Crystal	System	Theory	Remark	Result
heavily doped SiGe (F-43m) with 0.926% substitution of Si by B ([B] = 2.2×10²⁰ cm⁻³)	ordered alloy, periodic dopants in charge state q = 0, undoped lattice parameters from r2SCAN, w/o SOC	TASK on r2SCAN geometries	not checked against measurements	E_V(doped) − E_V(undoped) with the host cores aligned 0.031 eV; spectral weight retained by the valence band edge 100 %; B-projected weight of the valence-band edge 0.6 %; ΔE_C on doping (host-core aligned) 0.020 eV; unfolded weight at the conduction band edge E_c 100 %; fraction of the conduction band edge state on boron 0.2 %
heavily doped SiGe (F-43m) with 3.12% substitution of Ge by Pb ([Pb] = 7.3×10²⁰ cm⁻³)	ordered alloy, periodic dopants in charge state q = 0, undoped lattice parameters from r2SCAN, w/o SOC	LAK on r2SCAN geometries	not checked against measurements	E_V(doped) − E_V(undoped) with the host cores aligned 0.054 eV; spectral weight retained by the valence band edge 97 %; Pb-projected weight of the valence-band edge 3.8 %; ΔE_C on doping (host-core aligned) -0.001 eV; unfolded weight at the conduction band edge E_c 98 %; fraction of the conduction band edge state on lead 2.2 %
ZnO (P63mc) with In on 2.78% of the Zn sites (1.2×10²¹ cm⁻³)	periodic array of neutral dopants, at the undoped r2SCAN lattice, no spin-orbit coupling	TASK on r2SCAN geometries	not checked against measurements	E_V(doped) − E_V(undoped) with the host cores aligned -0.015 eV; spectral weight retained by the valence band edge 94 %; In-projected weight of the valence-band edge 0.1 %; ΔE_C on doping (host-core aligned) -0.204 eV; unfolded weight at the conduction band edge E_c 97 %; fraction of the conduction band edge state on indium 6.3 %
Si3Ge (space group P-4m2) with 4.17% of the Si atoms replaced by N (1.5×10²¹ cm⁻³)	ordered alloy, periodic array of neutral dopants, site beside 4 Si, at the undoped r2SCAN lattice, site symmetry m, no spin-orbit coupling	TASK on r2SCAN geometries	not checked against measurements; another form is close in energy, and other methods may prefer it	E_V(doped) − E_V(undoped) with the host cores aligned -0.080 eV; spectral weight retained by the valence band edge 80 %; N-projected weight of the valence-band edge 3.2 %; energy of the minority-spin valence band edge relative to the majority-spin edge -0.052 eV; ΔE_C on doping (host-core aligned) 0.022 eV; unfolded weight at the conduction band edge E_c 93 %
Si3Ge:Sb (P-4m2, [Sb] = 7.5×10²⁰ cm⁻³, 2.08% of Si sites)	ordered alloy, periodic array of neutral dopants, site beside 2 Si and 2 Ge, at the undoped r2SCAN lattice, site symmetry mm2, no spin-orbit coupling	LAK on r2SCAN geometries	not checked against measurements; another form is close in energy, and other methods may prefer it	E_V(doped) − E_V(undoped) with the host cores aligned -0.040 eV; spectral weight retained by the valence band edge 99 %; Sb-projected weight of the valence-band edge 2.8 %; ΔE_C on doping (host-core aligned) -0.055 eV; unfolded weight at the conduction band edge E_c 99 %; fraction of the conduction band edge state on antimony 3.9 %
hexagonal 2H-MoSe2 (P63/mmc) with Mo sites 3.12% occupied by V (5.0×10²⁰ dopants/cm³)	bulk layered host at its undoped r2SCAN+rVV10 lattice constants, regularly spaced neutral dopants, without spin-orbit effects	r2SCAN on r2SCAN+rVV10 geometries	not checked against measurements	E_V(doped) − E_V(undoped) with the host cores aligned 0.063 eV; spectral weight retained by the valence band edge 96 %; V-projected weight of the valence-band edge 5.6 %; ΔE_C on doping (host-core aligned) 0.029 eV; unfolded weight at the conduction band edge E_c 99 %; fraction of the conduction band edge state on vanadium 1.8 %
Si3Ge:Sb (P-4m2, [Sb] = 2.5×10²⁰ cm⁻³, 0.694% of Si sites)	ordered alloy, periodic array of neutral dopants, site beside 2 Si and 2 Ge, at the undoped r2SCAN lattice, site symmetry mm2, no spin-orbit coupling	LAK on r2SCAN geometries	not checked against measurements; another form is close in energy, and other methods may prefer it	E_V(doped) − E_V(undoped) with the host cores aligned -0.012 eV; spectral weight retained by the valence band edge 99 %; Sb-projected weight of the valence-band edge 0.7 %; ΔE_C on doping (host-core aligned) -0.027 eV; unfolded weight at the conduction band edge E_c 100 %; fraction of the conduction band edge state on antimony 1.5 %
β-Ga2O3 (C2/m) with Mo on 8.33% of the Ga sites (3.2×10²¹ cm⁻³)	periodic array of neutral dopants, site beside 6 O, at the undoped r2SCAN lattice, no spin-orbit coupling	r2SCAN	not checked against measurements	E_V(doped) − E_V(undoped) with the host cores aligned -0.076 eV; spectral weight retained by the valence band edge 96 %; Mo-projected weight of the valence-band edge 0.3 %; energy of the minority-spin valence band edge relative to the majority-spin edge 0.044 eV; ΔE_C on doping (host-core aligned) 0.249 eV; unfolded weight at the conduction band edge E_c 91 %
SnO2 (P42/mnm) at a substitutional W doping level of 8.6×10²⁰/cm³ (3.12% of Sn positions)	periodically doped with neutral impurities, r2SCAN cell parameters from before doping, excluding SOC	LAK on r2SCAN geometries	not checked against measurements	E_V(doped) − E_V(undoped) with the host cores aligned -0.034 eV; spectral weight retained by the valence band edge 98 %; W-projected weight of the valence-band edge 0.0 %; energy of the minority-spin valence band edge relative to the majority-spin edge -0.001 eV; ΔE_C on doping (host-core aligned) 0.048 eV; unfolded weight at the conduction band edge E_c 96 %
hexagonal SiC (4H, P6₃mc) with 1.0×10²¹ N atoms/cm³ occupying 2.08% of the C positions	uncharged dopants in a regular array, each on a quasi-cubic site next to 4 silicon atoms, r2SCAN lattice as before doping, 3m symmetry at the dopant, SOC ignored	r2SCAN	not checked against measurements; another form is close in energy, and other methods may prefer it	E_V(doped) − E_V(undoped) with the host cores aligned -0.044 eV; spectral weight retained by the valence band edge 98 %; N-projected weight of the valence-band edge 0.7 %; ΔE_C on doping (host-core aligned) -0.086 eV; unfolded weight at the conduction band edge E_c 99 %; fraction of the conduction band edge state on nitrogen 2.0 %
heavily doped InAs (F-43m) with 3.12% substitution of In by Ge ([Ge] = 5.6×10²⁰ cm⁻³)	regular array of uncharged dopant atoms, r2SCAN+rVV10-optimized cell of the undoped host, spin-orbit effects omitted	HSE06 on r2SCAN geometries	not checked against measurements	E_V(doped) − E_V(undoped) with the host cores aligned -0.039 eV; spectral weight retained by the valence band edge 99 %; Ge-projected weight of the valence-band edge 0.4 %; ΔE_C on doping (host-core aligned) -0.198 eV; unfolded weight at the conduction band edge E_c 90 %; fraction of the conduction band edge state on germanium 4.4 %
Mo-doped β-Ga2O3 (C2/m, 2.5% of Ga sites substituted, 9.5×10²⁰ cm⁻³)	periodic supercell, dopant charge state q = 0, site next to 6 O, undoped r2SCAN cell parameters, SOC not included	TASK on r2SCAN geometries	not checked against measurements	E_V(doped) − E_V(undoped) with the host cores aligned -0.020 eV; spectral weight retained by the valence band edge 99 %; Mo-projected weight of the valence-band edge 0.1 %; energy of the minority-spin valence band edge relative to the majority-spin edge 0.008 eV; ΔE_C on doping (host-core aligned) 0.077 eV; unfolded weight at the conduction band edge E_c 98 %